Simulation summary

According to mBEEF, a (110)-oriented NbAu surface [P4/mmm] (film thickness 8.0 Å) has a computed band gap of 0.0 eV.
According to r2SCAN meta-GGA, Ba2SrZn2Ga2 [R-3m] has a volume of 34 Å³/atom.
According to DFT (PBEsol), CaP [P-62m] has a computed band gap of 0.3 eV.
At the PET-OMat-S (machine-learned potential) level, neutral Te(S) (site 1 of 2) in Pb8S4Se3Te [P-1] (relative to the pure elements, supercell of 32 atoms) shows a formation energy of 0.5 eV.
At the DFT (PBEsol) level, Nb(Te) in Fr4TeO5 [I4] (on 1 of 4 sublattice sites) (remark: doubtful: the cell's symmetry or starting geometry may have kept it from a lower structure) shows a largest spin moment on one atom of 0.236 μB.
At the r2SCAN meta-GGA level, a (110)-oriented ScZrInGa surface [P4mm] (film thickness 6.5 Å) (remark: doubtful) shows a density of states within about 0.2 eV of the Fermi level of 0.936 states/eV per atom.
At the TASK level, a (10-10)-oriented Rb2LiCrI6 surface [P-3m1] (film thickness 6.8 Å) shows a net magnetic moment of 0.3 μB/atom.
At the HSE06 hybrid DFT level, the (010) surface of MgLa2PtO6 [P21/c] (8.5 Å film) shows an electron affinity of 4.1 eV.
At the optPBE-vdW level, a (100)-oriented Al3PAs2 surface [C2] (film thickness 5.9 Å) (remark: doubtful: it includes the strain energy of another functional's geometry) shows a surface energy of 1.0 J/m2.
According to DFT (PBEsol), MgAg8In2 [C2/m] has a lowest optical phonon at the zone centre (negative if imaginary) of 62.97 cm⁻¹.
According to r2SCAN meta-GGA, Sn substituting for In (site 2 of 2) in In2Al5As5Sb2 [Cm] (1 in 6) has a lattice constant a of 7.303 Å, a lattice constant b of 4.219 Å, a lattice constant c of 24.13 Å, a mean distance from the doped site to its 4 nearest neighbours of 2.708 Å and a change in volume per atom of 0.804 %.
According to DFT (PBEsol), Pd(Ag) in BaAgIn6 [P4/mmm] (on 1 of 4 sublattice sites) has a density of states within about 0.4 eV of the Fermi level of 0.340 states/eV per atom.